DFT results

crystal  symmetry  theory  result
Ni9Al3C  P4/mmm  DFT-r2SCAN  unscreened plasma energy of free electrons 2.17 eV; least unscreened plasma energy over polarisations 1.70 eV; lowest plasmon 18.26 eV; plasmonic quality −ε1/ε2 at 633 nm 0.51; sunlight absorbed by an opaque piece 37 %; daylight through a 10 nm film 30 %
Ba2Pd4In3Bi  P-4m2  DFT-r2SCAN  unscreened plasma energy of free electrons 3.81 eV; least unscreened plasma energy over polarisations 2.21 eV; lowest plasmon 10.17 eV; plasmonic quality −ε1/ε2 at 633 nm 1.3; sunlight absorbed by an opaque piece 35 %; daylight through a 10 nm film 46 %
BaAl4  I4/mmm  DFT-r2SCAN  unscreened plasma energy of free electrons 3.94 eV; least unscreened plasma energy over polarisations 2.26 eV; lowest plasmon 11.87 eV; sunlight absorbed by an opaque piece 40 %; daylight through a 10 nm film 13 %; width of hyperbolic range 0.12 eV
ZrAuGa  P-6m2  DFT-r2SCAN  unscreened plasma energy of free electrons 2.25 eV; least unscreened plasma energy over polarisations 1.94 eV; lowest plasmon 13.94 eV; sunlight absorbed by an opaque piece 48 %; daylight through a 10 nm film 16 %; width of hyperbolic range 0.00 eV
Mg2Pd2Al3  C2/m  DFT-r2SCAN  unscreened plasma energy of free electrons 5.59 eV; least unscreened plasma energy over polarisations 4.14 eV; lowest plasmon 15.62 eV; plasmonic quality −ε1/ε2 at 633 nm 0.19; sunlight absorbed by an opaque piece 34 %; daylight through a 10 nm film 22 %
Nb5B2P  I4/mcm  DFT-r2SCAN  unscreened plasma energy of free electrons 3.27 eV; lowest plasmon 22.02 eV; sunlight absorbed by an opaque piece 43 %; daylight through a 10 nm film 21 %; width of hyperbolic range 0.00 eV; mean interband ε2 from 800 to 2500 nm 42
HgSn3SbP  P2_1/m  r2SCAN+rVV10  unscreened plasma energy of free electrons 3.70 eV; least unscreened plasma energy over polarisations 3.08 eV; lowest plasmon 13.77 eV; plasmonic quality −ε1/ε2 at 633 nm 0.20; sunlight absorbed by an opaque piece 35 %; daylight through a 10 nm film 13 %
Ba3PdAu3  Imm2  DFT-r2SCAN  unscreened plasma energy of free electrons 2.83 eV; least unscreened plasma energy over polarisations 2.59 eV; lowest plasmon 7.29 eV; sunlight absorbed by an opaque piece 53 %; daylight through a 10 nm film 40 %; width of hyperbolic range 0.00 eV